Crystal & Symmetry & Case & Method & Result \\
\hline
c-boron nitride & - & +3% [110] uniaxial strain, lateral dimensions fixed & PBEsol & average nearest-neighbor distance 1.563 Å; shortest B–X distance (X in the first shell) 1.563 Å; maximum distance from B to its first-shell neighbors 1.593 Å \\
ZrCu2Al & Fm-3m & on the lattice of ZrCu2In & PBEsol & average nearest-neighbor distance 2.748 Å; mean Al-site bond distance (CN = 8) 2.748 Å \\
InAl$_{2}$N$_{3}$ & P$\bar{3}$m1, #164 & constrained to the GaAl$_{2}$N$_{3}$ lattice & PBEsol & average nearest-neighbor distance 2.020 Å; mean In-site bond distance (CN = 6) 2.184 Å \\
BaCu$_{2}$S$_{2}$ & I4/mmm, #139 & ε$_{biax}$ = +3% in the (001) plane, all other strains zero & PBEsol & average nearest-neighbor distance 2.575 Å; shortest Cu–X distance (X in the first shell) 2.394 Å; maximum distance from Cu to its first-shell neighbors 2.394 Å \\
BeZn$_{2}$S$_{3}$ & P3m1, #156 & ε$_{biax}$ = +3% in the (10$\bar{1}$0) plane, all other strains zero & PBEsol & average nearest-neighbor distance 2.239 Å; shortest Zn–X distance (X in the first shell) 2.319 Å; maximum distance from Zn to its first-shell neighbors 2.372 Å \\
Pd2Cd3 & P-3m1 & on the lattice of Pd2In3 & PBEsol & average nearest-neighbor distance 2.746 Å; mean distance between the Cd site and its first-shell neighbors 2.951 Å \\
NiAs-type SnCu & P6$_{3}$/mmc, #194 & ε$_{biax}$ = +2.4% in the (0001) plane, all other strains zero & PBEsol & average nearest-neighbor distance 2.611 Å; shortest Sn–X distance (X in the first shell) 2.736 Å; maximum distance from Sn to its first-shell neighbors 2.736 Å \\
LuPO$_{3}$ & R$\bar{3}$c, #167 & constrained to the LuBO$_{3}$ lattice & r²SCAN & average nearest-neighbor distance 1.712 Å; mean P-site bond distance (CN = 3) 1.605 Å \\
dibarium nitride (Ba$_{2}$N) & R$\bar{3}$m, #166 & applied [11$\bar{2}$0]–[0001] shear of +6.75% & PBEsol & average nearest-neighbor distance 2.703 Å; shortest N–X distance (X in the first shell) 2.703 Å; maximum distance from N to its first-shell neighbors 2.707 Å \\
TiSiC$_{2}$ & R3m, #160 & ε$_{biax}$ = +1.5% in the (0001) plane, all other strains zero & PBEsol & average nearest-neighbor distance 1.943 Å; shortest C–X distance (X in the first shell) 1.910 Å; maximum distance from C to its first-shell neighbors 2.077 Å \\
VTaNb$_{2}$C$_{4}$ & I$\bar{4}$m2, #119 & constrained to the HfTaNb$_{2}$C$_{4}$ lattice & PBEsol & average nearest-neighbor distance 2.220 Å; mean V-site bond distance (CN = 6) 2.229 Å \\
rutile iridium dioxide & - & ε$_{biax}$ = +2.4% in the (001) plane, all other strains zero & PBEsol & average nearest-neighbor distance 1.992 Å; shortest O–X distance (X in the first shell) 1.992 Å; maximum distance from O to its first-shell neighbors 2.010 Å \\
cuprous chloride (CuCl) & F$\bar{4}$3m, #216 & constrained to the CuBr lattice & r²SCAN & average nearest-neighbor distance 2.449 Å; mean Cl-site bond distance (CN = 4) 2.449 Å \\
ordered In$_{0.75}$Al$_{0.25}$P & P3m1, #156 & constrained to the Ga$_{3}$AlP$_{4}$ lattice & PBEsol & average nearest-neighbor distance 2.338 Å; mean In-site bond distance (CN = 4) 2.387 Å \\
NaCl-type potassium iodide & - & constrained to the RbI lattice & PBEsol & average nearest-neighbor distance 3.647 Å; mean K-site bond distance (CN = 6) 3.647 Å \\
ordered Sn$_{0.375}$Si$_{0.625}$ & P$\bar{4}$m2, #115 & constrained to the Ge$_{3}$Si$_{5}$ lattice & PBEsol & average nearest-neighbor distance 2.367 Å; mean Sn-site bond distance (CN = 4) 2.430 Å \\